When Pt₄AgCu₅(101) surface (No. 123) (10.8 Å thick) is calculated with DFT-PBEsol, the surface energy σ is 1.97 J m-2.

When the (110) surface of SnCdSe2 (P4/mmm) (8.7 Å film) is calculated with DFT (r2SCAN) (remark: doubtful: it includes the strain energy of another functional's geometry), the surface energy σ is 0.28 J m-2.

When Mg₄Pt₂InAl(112̄0) surface (No. 187) (6.7 Å thick) is calculated with DFT-PBEsol, the surface energy σ is 1.12 J m-2.

We ran DFT (r2SCAN) on the (110) surface of Pd2CuAl3 (P4/mmm) (8.6 Å film) and found that its surface energy σ is 1.24 J m-2.

When SrAlSiH(112̄0) surface (No. 156) (8.4 Å thick) is calculated with hybrid DFT (HSE06), the surface energy σ is 0.97 J m-2.

We ran DFT (r2SCAN) on the (11-20) surface of Sc2InSe (P63/mmc) (9.1 Å film) and found that its surface energy σ is 0.99 J m-2.

When Au₂Cu₃In(101̄0) surface (No. 189) (12.7 Å thick) is calculated with hybrid DFT (HSE06) (remark: doubtful: it includes the strain energy of another functional's geometry), the surface energy σ is 1.11 J m-2.

We ran DFT-PBEsol on the (001) surface of CaMg4Pd2 (P42/mnm) (6.6 Å film) and found that its surface energy σ is 0.99 J m-2.

We ran MS-B86bl on MgAgSn(110) surface (No. 216) (9.1 Å thick) (remark: doubtful: it includes the strain energy of another functional's geometry) and found that its surface energy σ is 0.81 J m-2.

We ran DFT-PBEsol on Mg₅In₆Al(001) surface (No. 71) (13.6 Å thick) and found that its surface energy σ is 0.65 J m-2.

When RbKCdO₂(100) surface (No. 107) (8.0 Å thick) is calculated with DFT (r2SCAN), the surface energy σ is 0.36 J m-2.

We ran DFT-PBEsol on the (010) surface of Ca2Ir2InSn3 (Cm) (6.5 Å film) and found that its surface energy σ is 1.21 J m-2.